At the r2SCAN level, Ni substituting for In at the In-core 60° perfect dislocation in InP (F-43m) (Burgers vector 1/2⟨110⟩, line along ⟨110⟩, glide plane (111), core structure: glide set, with a 5/7 ring and a single period, one defect per 16.7 Å of line) shows a distance from Ni to its nearest atom (in the bulk, charge -1) of 2.32 Å, a Löwdin charge of Ni (in the bulk, charge -1) of 0.86 e and a Hirshfeld moment of Ni (in the bulk, charge -1) of 1.29 μB. At the r2SCAN level, Ni_Ga at the As-core Lomer edge dislocation in GaAs (F-43m) (Burgers vector 1/2⟨110⟩, line along ⟨110⟩, glide plane (001), core structure: 5/7 ring, one defect per 16.0 Å of line) (remark: the crystal between the cell's cores is strongly sheared) shows a distance from Ni to its nearest atom (in the bulk, charge -1) of 2.35 Å, a Löwdin charge of Ni (in the bulk, charge -1) of 0.81 e and a Hirshfeld moment of Ni (in the bulk, charge -1) of 1.25 μB. At the r2SCAN level, amorphous Ga$_2$O$_3$ with one added Ni atom (charge state +3, averaged over the lowest-energy site in each cell) (remark: this method missed its lab check; a learned potential made the glass) shows a distance from Ni to its nearest atom of 1.80 Å. According to r2SCAN, Ni on Si's site at the Si core of the Frank partial of vacancy type in SiC (P63mc) (4H polytype, Burgers vector 1/4[0001], line along ⟨11-20⟩, fault plane (0001), lowest core structure found, one defect per 12.3 Å of line) has a distance from Ni to its nearest atom (in the bulk, charge -1) of 1.97 Å, a Löwdin charge of Ni (in the bulk, charge -1) of 1.12 e and a Hirshfeld moment of Ni (in the bulk, charge -1) of 1.58 μB.